Computed values

## Y$_2$NaAgS$_4$ (Pm, No. 6)
LDA results
remark: doubtful: the cell and its end members may not have kept one structure
YAgS$_2$–YNaS$_2$ mixing energy (P2/m endmembers as reference): 11.39 meV/atom